Simulation summary

Task: estimate the HSE06 on r2SCAN+rVV10 geometries result for rs-Zn$_{0.67}$Mg$_{0.33}$O with 12.5% In and 6.25% charge-compensating vacancies on the cation sites (0 GPa, Zn$_{23}$Mg$_{16}$In$_{6}$O$_{48}$ quasirandom supercell, single configuration) (remark: not checked against measurements).
Answer: highest filled level relative to the wurtzite phase's (aligned at the anions) 0.25 eV and lowest empty level relative to the wurtzite phase's (aligned at the anions) 0.57 eV

Task: estimate the ωB97M-V/C-PCM//B3LYP-D4 result for the solution-phase oxidation by ClO⁻ of the Ge–Si linkage in GeH$_{3}$–SiH$_{3}$ (a cluster mimicking SiGe, with water as solvent) (alternative path (not the lowest found) via multi-step oxidation, 3 extra explicit waters, 1 M etchant) (remark: this method missed its lab check; the vibrations don't confirm a saddle; only the oxidant's O transfer was searched, and its Cl transfer may be much faster; ωB97M-V's barriers for Ge and SiGe are far above those from measured etch rates).
Answer: Gibbs energy barrier at 25 °C (largest rise from the reactants or any minimum reached first) 57.5 kJ/mol

Task: estimate the harmonic transition-state theory on rev-vdW-DF2 result for H atom transfer from adsorbed AlH(CH$_{3}$) to the Al-terminated Ni$_{2}$Al$_{3}$(10$\bar{1}$1) surface, leaving Al(CH$_{3}$)* (remark: this method missed its lab check on barriers).
Answer: log10 of the forward rate constant in s⁻¹ (200 °C) 10.6, log10 of the forward rate constant in s⁻¹ (300 °C) 11.1, log10 of the forward rate constant in s⁻¹ (400 °C) 11.4 and log10 of the backward rate constant in s⁻¹ (300 °C, per site at unit coverages) 9.8

Task: estimate the LAK on r2SCAN geometries result for an O atom (bonded to 2 Ga and 1 Zn; 3.31 Å from the defect) at an O vacancy with one H 2.5 Å away (charge -1; as H on metal; the missing O was bonded to 1 Ga and 3 Zn; the metals nearest to the vacant site are Ga at 1.6 Å, Zn at 1.6 Å, Zn at 1.7 Å, Zn at 2.5 Å and Ga at 3.2 Å) in amorphous GaZnO_x (Ga/Zn = 1/5) (remark: such values missed their lab check; a learned potential made the glass; metals trap two of the electrons, and in HSE06 such forms are almost never as stable as charge +1).
Answer: quadrupole coupling C_Q of ¹⁷O 4.83 MHz

Task: estimate the harmonic transition-state theory on optB88-vdW//rev-vdW-DF2 result for the reaction Al(CH3CH(CH2)CH3)3* → Al(CH3CH(CH2)CH3)2* + CH3CH(CH2)CH3* on Al/Sc-terminated Al3Sc(111) precovered with 15.3 Al per nm² (in-plane cell area 2.03 nm²) (remark: the same calculation in rev-vdW-DF2 missed its lab check on clean surfaces' barriers; the surface itself rearranges; the layer rearranges into a higher form than its reference, and a lower one may exist; no saddle, as the path falls straight to the products; may be too fast, as any rise to the separated fragments isn't counted).
Answer: log10 of the reaction probability per collision from the gas (300 °C) 0.0

Task: estimate the r2SCAN+rVV10 with HSE06 band edges result for a vanadium atom occupying an In lattice site in In$_{3}$AlAs$_{4}$ (P$\bar{4}$3m) (chemically ordered alloy, growth conditions giving the lowest formation energy, Δμ(V) = -1.36 eV, Δμ(In) = -0.72 eV with respect to elemental V and In) (remark: the defect may not keep this charge in a larger cell; not checked against measurements).
Answer: formation energy with Fermi level at valence band top (charge +2) 1.61 eV

Task: estimate the DFT-LDA result for vacancy-compensated Gd-doped Hf$_{0.5}$Zr$_{0.5}$O$_{2}$ (monoclinic, P21/c) with 12.5% Gd on cation sites and 3.12% vacancies on O sites (film constrained in plane to the (001) net of the polar phase, biaxially strained by -2%, own lowest-energy orientation, alloy modeled by one Hf$_{14}$Zr$_{14}$Gd$_{4}$O$_{62}$ SQS) (remark: not checked against measurements).
Answer: energy relative to the polar Pca21 film 5.8 meV per formula unit

Task: estimate the HSE06 on r2SCAN geometries result for a Ga atom (bonded to 4 O; 3.63 Å from the defect) at an O vacancy holding one H (charge +1; as H on metal; the missing O was bonded to 1 In, 1 Ga and 2 Zn; nearest metals Zn at 1.9 Å, Zn at 1.9 Å, In at 2.2 Å, Ga at 2.5 Å and Ga at 3.6 Å) in amorphous In-Ga-Zn-O (In:Ga:Zn = 1:4:1) (remark: such values missed their lab check; a learned potential made the glass).
Answer: quadrupole coupling C_Q of ⁷¹Ga 29.7 MHz

Task: estimate the r2SCAN+rVV10 result for o-Hf$_{0.5}$Zr$_{0.5}$O$_{2}$ (Pca2_1) anion-codoped with N (1.56% of the anion sites) and F (1.56% of the anion sites) (fully relaxed, one Hf$_{16}$Zr$_{16}$O$_{62}$NF SQS, uniform switching through the tetragonal P4_2/nmc structure) (remark: this method missed its lab check; real films switch at far lower fields).
Answer: intrinsic coercive field from the path's steepest slope (forward) 15.2 MV/cm and intrinsic coercive field from the path's steepest slope (backward) 14.5 MV/cm

Q: What does r2SCAN on HSE06 geometries give for the point defect $\mathrm{Si_{P}}$ in InP (charge 0, spin 1/2, about Cs symmetry, nucleus: Si with 4 In at 2.55 to 2.65 Å, part of the defect and with the most spin) (remark: sensitive to the k-mesh)?
A: The net spin on the atom (in its Voronoi cell) is 0.213 electrons.

Q: What does r2SCAN+rVV10 give for an isolated slab with 6 metal-atom layers built from bulk P42/nmc ZrO$_{2}$ in the (101) orientation (bare surfaces, dopants in the second cation plane, 1 La_Zr and 1 F_O per 45 Å² cell, indexing cell 3.6 × 3.6 × 5.2 Å) (remark: not checked against measurements)?
A: The solution energy (taking up hexagonal La2O3 and HF and giving off monoclinic ZrO2 and H2O) is -1.079 eV per La and the change on doping in the vacuum-level step (face near the dopants minus far face) is 0.29 eV.

Q: What does RPBE//rev-vdW-DF2 give for the reaction Rh(MeCp)(chd)* → Rh(cyclo[CH2CHCHCHCHCH])(MeCp)* + H* on Rh(211) precovered with 1.7 (MeCp) per nm² (1.78 nm² cell, chd: 1,3-cyclohexadiene) (remark: the layer has a lower arrangement that the search missed; the barrier may be too high, as the path starts above the reactants' lowest state; the saddle has no imaginary mode on a rigid slab; DFT didn't follow the whole path; the clean surface's value is doubtful)?
A: The energy of the transition state less that on the clean surface, both relative to the gas is 2.43 eV.